Computed values

compound & symmetry & case & theory & remark & result \\
\hline
bare W(110) & - & reaction Ru(chd)(CO)3 → C9H7O3Ru* + H* (by C-H scission; Ru(chd)(CO)3 = tricarbonyl(1,3-cyclohexadiene)ruthenium), 1.13 nm² cell & optB88-vdW//r²SCAN+rVV10 & not checked against measurements & E(adsorbed products) − E(separated reactants) -4.52 eV \\
2H-WSe$_{2}$:Ta (P63/mmc, 12.5% W-site substitution, [Ta] = 2.0×10²¹ cm⁻³) & - & layered bulk, periodic dopants (q = 0), undoped r2SCAN+rVV10 cell, w/o SOC & TASK on r²SCAN+rVV10 geometries & the same calculation in HSE06 missed its lab check; the sampled k-points may miss some valleys & conductivity effective mass of the undoped host with an equal hole concentration in jellium 0.873 m_0; bare plasma energy of the undoped host with the same number of holes in jellium 1.78 eV \\
sulfur at the Σ9 (114)[1$\bar{1}$0] symmetric tilt grain boundary in fcc rhodium & - & area per solute atom of 1.23 nm² & r2SCAN & only its sign was checked against measurements; the host has moments that may be an artifact; the fracture surfaces are metastable & ΔW$_{sep}$ per solute atom (Rice-Wang), solute at the most stable site of either fracture surface, negative for embrittlement -3.06 eV; Δ(2γ_int), solute at its most stable site on either fracture surface -0.40 J/m² \\
TiN & Fm-3m & free-standing 0.96 nm diameter [100] nanowire, 32 atoms per repeat, as Ti16N16 & RPBE on rescaled r²SCAN geometries & not checked against measurements & E − E$_{bulk}$ per atom at 0 K 0.343 eV atom⁻¹; effective surface energy γ$_{eff}$ at 0 K (excess energy per nominal area) 1.36 J/m² \\
third transition state in the aqueous cleavage of the Si-N bond of Si(NHSiH3)(NH2)2-NHSiH3 (a cluster model of silicon nitride) by water & - & 3 further explicit waters, in pure water, associative path; at this point: H transfer & ωB97M-V/SMD//B3LYP-D4 & - & Si-N WBO (bond to leaving group) 0.38; IAO net charge q(Si) of the central atom 1.72 e; IAO charge on the leaving N -0.94 e \\
MgAl2O4 spinel & Fd-3m & Ga on Al's site & r2SCAN & this charge state isn't settled & nearest-neighbour distance d$_{NN}$ of Ga (neighbour: O), charge +1 1.88 Å; Ga displacement from the ideal lattice site, charge state +1 0.19 Å \\
amorphous Si$_{2}$N$_{2}$O at surface coverages of 1.7 nm⁻² for NH$_{2}$, 3.4 nm⁻² for OH and 3.4 nm⁻² for NH & - & band of the antisymmetric N-H stretch of NH2 bonded to Si (2 modes per cell), supercell cross-section 1.2 nm² & PBEsol & such values missed their lab check in r2SCAN+rVV10; one small patch, and a learned potential made the glass & mean harmonic wavenumber weighted by IR intensity 3521 cm^-1 \\
amorphous In-Ga-Zn oxide (In:Ga:Zn = 4:1:1) & - & O atom (bonded to 3 In and 1 Ga at 2.07 to 2.22 Å), defect-free, quenched sample 2 & r²SCAN with semicore states & such values missed their lab check; a learned potential made the glass & nuclear quadrupole coupling constant C_Q of ¹⁷O -1.99 MHz \\
the aqueous cleavage of the Ge-Si bond of GeH-Si at a corner of a ten-atom cage cut from silicon and capped with H, as on a (111) face, with Si elsewhere (a cluster model of SiGe) by OH⁻ & - & 3 further explicit waters, etchant at 1 mol/L, direct path with no adduct & ωB97M-V/SMD//B3LYP-D4 & this method missed its lab check; ωB97M-V's barriers for Ge and SiGe are far above those from measured etch rates & activation free energy at 25 °C (largest rise from the reactants or any earlier minimum) 128.3 kJ/mol; log10 of the Eyring rate constant per bond (s⁻¹) at 25 °C and 1 M etchant -9.7; log_10 of the per-bond second-order Eyring rate constant (M⁻¹ s⁻¹) at 25 °C in the dilute limit -9.7 \\
first transition state in the aqueous cleavage of the Si-N bond of Si(OH)3-NHSiF3 (a cluster model of silicon nitride) by F⁻ & - & 3 further explicit waters, etchant at 1 mol/L, associative path; at this point: Si-F forms & B3LYP-D4/C-PCM & - & Si-N bond distance (bond to the leaving group) 1.753 Å; absolute value of the imaginary frequency 183 cm^-1; length of the partially formed Si-F bond 2.373 Å; angle between the incoming and leaving groups at the reaction center 171 degrees \\
the gas-phase reaction [Sn(OH)4]2 → 2 Sn(OH)4 & - & - & ωB97M-V//PBE0-D3(BJ) & not checked against measurements & Δ$_{diss}$H(298 K) 127.0 kJ/mol; G(products) − G(reactants) at 298 K and 1 bar 64 kJ/mol; G(products) − G(reactants) at 500 K and 1 bar 20 kJ/mol; G(products) − G(reactants) at 700 K and 1 bar -24 kJ/mol \\
polar orthorhombic (Pca21) HfO2 with La on 12.5% of the cation sites and compensating vacancies on 3.12% of the O sites & - & (111) film at 0% biaxial strain, one quasi-random Hf28La4O62 cell, single domain, axis 1 the long one and 3 along the polarization as counted from fluorite & LDA & not checked against measurements; the polar phase is strongly distorted & effective thin-film piezoelectric coefficient d$_{33}$,f (substrate-clamped, along the surface normal) -0.72 pm/V \\
indium gallium oxide (amorphous, 2 In per 1 Ga) & - & In atom (bonded to 6 O; 3.44 Å from the defect) at an O vacancy holding one H (charge +1; as H on metal; the missing O was bonded to 2 In and 1 Ga; nearest metals In at 2.0 Å, In at 2.1 Å, Ga at 2.8 Å, In at 3.1 Å and Ga at 3.2 Å) & r2SCAN & not checked against measurements; a learned potential made the glass; includes a lasting rearrangement of the glass; without the cell's charged background, about 0.2 eV higher per unit of positive charge; with the core hole its sign may differ & In 1s XPS binding energy shift (initial-state approximation) referenced to the mean of all In sites in the defect-free film 0.15 eV; initial-state chemical shift of the In 1s XPS binding energy from the same atom's defect-free value -0.14 eV \\
ScF3(100) at its fivefold site & - & reaction ScBr3* → Sc vacancy + ScBr3(g) at a top Sc atom (originally bonded to 5 F), 1.62 nm² cell & HSE06-D3(BJ)//r²SCAN+rVV10 & not checked against measurements; a state may be metastable; the vacancy's form may be peculiar to r2SCAN+rVV10 & energy change on desorption of the etch product 5.41 eV \\
electron-induced loss of a singly charged chlorine cation from gas-phase HfClBr leaving neutral HfBr and 2 free electrons & - & - & CCSD(T)//ωB97X-D3(BJ) & not checked against measurements & E$_{th}$ (thermochemical, 0 K) 18.10 eV \\
GaAl7N8 & Cm & interstitial Cl, an ordered alloy & r²SCAN with HSE06 band edges & a lower state may be missing; a further charge may be stable & upper limit of the stable charge-state range 1 e; lowest stable defect charge state -1 e \\